First-principles data

r2SCAN predicts that O vacancy with 2 added F atoms near the amorphous Al2O3/amorphous In3GaZn2O8 interface (0.4 Å into the a-Al2O3 from interface 2) (remark: one site in one model; a nearby site is lower; a lower state of another sort isn't counted; includes a wider rearrangement of the stack; a lower structure may be missing; not checked against measurements) has an EB (bound if positive) relative to 2 separate interstitial F atoms at 4.8 Å in a-Al2O3, for EF = E_VBM(a-In3GaZn2O8) of 2.45 eV, a binding energy (positive if bound) relative to 2 separate atoms of interstitial F 4.8 Å into the amorphous Al2O3, Fermi level at mid-gap of amorphous In3GaZn2O8 of 2.45 eV and an EB (bound if positive) relative to 2 separate interstitial F atoms at 4.8 Å in a-Al2O3, for EF = E_CBM(a-In3GaZn2O8) of 2.45 eV.